[r2SCAN+rVV10 with HSE06 band edges] tetragonal InGaAs2(001) [zincblende (100)]/anti-PbCl2-type Cs2S(001): valence band offset ΔE_v (positive if lower in Cs2S) = 0.657 eV, conduction band offset ΔE_c (positive if lower in Cs2S) = -2.00 eV
[r2SCAN+rVV10 with HSE06 band edges] cubic ZnSe(110)/cubic IrP3(110): valence band offset ΔE_v (positive if lower in IrP3) = -1.57 eV, conduction band offset ΔE_c (positive if lower in IrP3) = 0.0743 eV
[r2SCAN+rVV10 with HSE06 band edges] cubic SrO(100)/orthorhombic MgTi2O5(110): valence band offset ΔE_v (positive if lower in MgTi2O5) = 0.637 eV, conduction band offset ΔE_c (positive if lower in MgTi2O5) = 0.961 eV
[r2SCAN+rVV10 with HSE06 band edges] rhombohedral NiBr2(0001)/tetragonal SnO2(100): valence band offset ΔE_v (positive if lower in SnO2) = 1.78 eV, conduction band offset ΔE_c (positive if lower in SnO2) = 2.21 eV
[r2SCAN+rVV10 with HSE06 band edges] half-Heusler YPtSb(110)/cubic Mg2Ge(110): valence band offset ΔE_v (positive if lower in Mg2Ge) = 0.670 eV, conduction band offset ΔE_c (positive if lower in Mg2Ge) = 0.891 eV
[r2SCAN+rVV10 with HSE06 band edges] orthorhombic InS(101)/trigonal PtS2(0001): valence band offset ΔE_v (positive if lower in PtS2) = 0.0755 eV, conduction band offset ΔE_c (positive if lower in PtS2) = 0.763 eV
[r2SCAN+rVV10 with HSE06 band edges] F-43m SiGe(110) on R-3m KNdS2(10-11) (remark: 4f levels left out): valence band offset ΔE_v (positive if lower in KNdS2) = 2.08 eV, conduction band offset ΔE_c (positive if lower in KNdS2) = 0.0142 eV
[r2SCAN+rVV10 with HSE06 band edges] cubic GaSb(110)/cubic Mg3NF3(100): valence band offset ΔE_v (positive if lower in Mg3NF3) = 2.61 eV, conduction band offset ΔE_c (positive if lower in Mg3NF3) = -2.25 eV